HSE06 on r2SCAN+rVV10 geometries predicts that (Al, Ta)-codoped t-ZrO2 (P42/nmc) with dopants on 6.25% and 6.25% of cation sites, respectively (cell and ions relaxed to zero stress, single Zr28Al2Ta2O64 SQS cell) (remark: not checked against measurements) has a calculated band gap Eg (counting any defect levels) of 5.41 eV.
PBEsol ΔSCF on r2SCAN+rVV10 geometries predicts that an O atom (bonded to N) of intact adsorbed NO on bare Ru(0001) (coverage 0.99 per nm²) has an O 1s binding energy (referenced to the Fermi level, calibrated to one measured line) of 530.38 eV.
DFT-r2SCAN gives an O atom (bonded to 2 In and 1 Ga; 3.28 Å from the defect) at interstitial H (charge -1; as a hydroxyl; nearest metals In at 2.5 Å, Ga at 2.6 Å, In at 2.8 Å, In at 2.8 Å and Zn at 2.9 Å) in reduced-density amorphous InGaZnO4 (ρ = 5.53 g cm⁻³) (remark: such values missed their lab check; a learned potential made the glass; it may ionize in a larger cell; metals trap two of the electrons, and in HSE06 such forms are almost never as stable as charge +1) a ¹⁷O NMR quadrupolar coupling parameter C_Q of 5.71 MHz and a quadrupole asymmetry parameter η of 0.50.
rev-vdW-DF2 predicts that solid Co(iPr-amd)2 (molecular crystal in C2/c with Z = 2 in the primitive cell, ordered approximant of a disordered structure) has an average Co-N bond distance of 1.994 Å, a shortest C···H contact between neighbouring molecules of 2.62 Å, a shortest H···H contact between neighboring molecules of 2.18 Å and a shortest N···H contact between neighbouring molecules of 2.92 Å.
r2SCAN+rVV10 gives a free-standing (011) slab of monoclinic (P21/c) HfO2 with 8 cation layers (H2O adsorbed on both faces, 1 per 37 Å² on each) (remark: not checked against measurements; sensitive to the arrangement of H; the k-mesh can miss a band edge) an electron affinity (EA) based on the bulk conduction band edge, averaged over the top and bottom surfaces of 1.66 eV.
RPBE ΔSCF on r2SCAN+rVV10 geometries gives a Cl atom (in Cl2Si2; bonded to Si; one of 2 alike) of reacted Si2Cl6 (split into Cl2Si2 (on Si and Ti), 3 × Cl (on Ti) and Cl (on Si and Ti)) on bare C54-TiSi2(001) (coverage 0.64 per nm²) (remark: its lab check passed, but had no case like this; the thin slab distorts; the surface is metastable, as it has a lower form; other products may be lower) a Cl 2p3/2 binding energy (referenced to the Fermi level, calibrated to one measured line) of 198.79 eV.
rev-vdW-DF2 gives the reaction AlH(Me-amd)* → AlH* + Me-amd* on Ir(111) (Me-amd: N,N'-dimethylacetamidinate) (remark: this method puts whole depositions too far uphill; a bond is so stretched that an adsorbate may be little more than its pieces) a ΔE of reaction with adsorbates at infinite separation of 0.52 eV.
RPBE gives MoP [P-6m2, hexagonal] (structure type WC, tensile axis ∥ [2-1-10], other σij = 0) (remark: not checked against measurements) an engineering strain at the peak of the tensile stress–strain curve of 15 %.
r2SCAN on r2SCAN+rVV10 geometries gives the reaction Al-O + CH3OH → Al-OCH3 + H-O of one molecule with one Al-O bond in Al2O3 in the amorphous state (one typical site with d(Al–O) = 1.81 Å, CN(attacked Al) = 4 O, CN(leaving O) = 4 Al, ∠Al–O–Al = 105°, 106° and 109° to this bond) (remark: barely checked against measurements; a learned potential made the glass; other bonds change too; probably about 0.2 eV too low, to judge by coupled cluster on molecules; the search is unsure in glasses with a metal; includes the molecule's move from another atom, where it may react more easily; a higher saddle may lie on the way) an ETS − E(lowest state of the molecule beside the bond) of 1.49 eV.
r2SCAN-D4//ωB97X-D3(BJ) predicts that the gas-phase dissociative ionization e⁻ + Ru(allyl)Cl(CO)2 → Ru(allyl)Cl(CO)⁺ + CO + 2 e⁻ (remark: not checked against measurements) has a thermochemical threshold Eth(0 K) of 9.58 eV.
ωB97M-V/C-PCM//B3LYP-D4 predicts that the hydrolytic cleavage of the Si–H bond in Si(OH)F2-H in liquid water (neat H₂O, associative path, 3 added explicit H₂O) (remark: this method missed its lab check) has a Δ‡G at 25 °C (greatest increase from the reactants or any preceding local minimum) of 84.6 kJ mol⁻¹ and a base-10 logarithm of the per-bond Eyring rate (s⁻¹) in neat water at 25 °C of -2.0.
r2SCAN+rVV10 predicts that Ru adatom on freestanding perfect graphene, biaxially stretched by 6% (at the relaxed adatom position) has a Bader partial charge of ruthenium of 0.54 e, a μ_Ru (Hirshfeld) of 1.72 Bohr magnetons, a total magnetisation of 2 Bohr magnetons and a minimum Ru–C distance of 2.24 Å.
transition-state theory on CCSD(T)//PBE0-D3(BJ) gives the gas-phase reaction ScEt3 → ScHEt2 + C2H4 (remark: not checked against measurements; the saddle lies below the separated products) a log10 of the HPL rate constant k∞ in s⁻¹ at 200 °C of 3.5, a log10 of the HPL rate constant k∞ in s⁻¹ at 300 °C of 5.1 and a log10 of the HPL rate constant k∞ in s⁻¹ at 400 °C of 6.2.
r2SCAN+rVV10 predicts that rutile TiO2 with 1 Hf for Ti in 8 formula units ((101) film clamped to the lattice of SnO2, space group P1, the ideal rutile cell's axes) (remark: not checked against measurements; for one orientation of the dopants; undoped rutile TiO2 comes out much too soft; includes local shifts around the defects) has an avg. Ti polar shift ∥ a of 0.031 Å, an avg. Ti polar shift ∥ b of 0.028 Å and a mean polar displacement Δ_Ti along c of 0.013 Å.
HSE06-D3(BJ) on r2SCAN+rVV10 geometries gives 4-layer WS2 with AbA BcB CbC BaB stacking (stacking notation starts at the bottom, capitals mark anions) (remark: not checked against measurements) a potential step ΔV (upper minus lower vacuum) of -96.9 mV and an out-of-plane polarization P_2D (positive upward) of -0.858 pC/m.
r2SCAN+rVV10 gives Mg-substituted polar orthorhombic Hf0.5Zr0.5O2 with Mg on 3.12% of cation sites and 1.56% of the O sites vacant to compensate it (Zr16Hf15MgO63 SQS (one configuration), (001) film strained biaxially by +2%, collective polarization reversal with role reversal of polar and spacer layers) (remark: not checked against measurements) a relative energy of the reversed state (initial state = 0, dopants not redistributed) of 10.7 meV per formula unit and a half of the polarisation reversal 2P_s along the c-axis of 43.0 μC/cm2.